T′-lanthanum copper oxide (I4/mmm, tetragonal) (shear strain of +1.2% between the [100] and [001] directions) was studied in PET-MAD-S 1.6 (machine-learned potential), where its energy relative to the unstrained cell equals 0.320 meV/atom and its shear stress equals 0.561 GPa.

Within r2SCAN, AgCd2AlSe4 (Cm, monoclinic) (+3% uniaxial deformation along [100], cell otherwise fixed) is found to have an energy relative to the unstrained cell of 5.153 meV/atom and a uniaxial stress, positive in tension of 2.192 GPa.

Mg2TiO4 (Imma) (-2.4% biaxial strain in the (010) plane) was studied in PET-OMAD-S (machine-learned potential), where its energy relative to the unstrained cell equals 10.98 meV/atom and its mean in-plane stress, positive in tension equals -6.817 GPa.

CaTiGe2O7 (C2) (-0.5% biaxial strain in the (001) plane) was studied in rigid-ion Morse (force field), where its energy relative to the unstrained cell equals 0.424 meV/atom and its mean in-plane stress, positive in tension equals -1.060 GPa.

Within rVV10, C3H5N9 (P-1, triclinic) ((001) plane strained biaxially by -2%) is found to have an energy relative to the unstrained cell of 1.351 meV/atom and a mean in-plane stress, positive in tension of -1.167 GPa.

C24H20Si (P-42_1c, tetragonal) ((110) plane strained biaxially by -1%) was studied in HSE06+D3, where its energy relative to the unstrained cell equals 0.168 meV/atom and its mean in-plane stress, positive in tension equals -0.175 GPa.

Within PBEsol, CsKAu2Cl8 (C2) (+1.5% shear strain between [010] and [001]) is found to have an energy relative to the unstrained cell of 0.129 meV/atom and a shear stress of 0.097 GPa.

PdCu2Al3 (P4/mmm, tetragonal) (+1.6% equibiaxial strain in (001), other strain components zero) was studied in MACE-MPA-0 (machine-learned potential), where its energy relative to the unstrained cell equals 5.147 meV/atom and its mean in-plane stress, positive in tension equals 3.602 GPa.

Within PET-MAD-S 1.6 (machine-learned potential), Hf2ZrTiO8 (Pm, monoclinic) (uniaxial strain ε = +1% along [001]) is found to have an energy relative to the unstrained cell of 0.273 meV/atom and a uniaxial stress, positive in tension of 0.418 GPa.

Ga2S3 (digallium trisulfide) (Cm, monoclinic) (+1.6% uniaxial deformation along [001], cell otherwise fixed) was studied in MACE-MPA-0 (machine-learned potential), where its energy relative to the unstrained cell equals 0.747 meV/atom and its uniaxial stress, positive in tension equals 0.571 GPa.

Li4OBr2 (I4/mmm, tetragonal) ((110) plane strained biaxially by -1%) was studied in r2SCAN-L (remark: doubtful: the differences between the cells may be largely numerical noise or rounding), where its energy relative to the unstrained cell equals 0.469 meV/atom.

normal spinel magnesium aluminium oxide (+1.5% uniaxial deformation along [111], cell otherwise fixed) was studied in rigid-ion Morse (force field), where its energy relative to the unstrained cell equals 2.415 meV/atom and its uniaxial stress, positive in tension equals 5.452 GPa.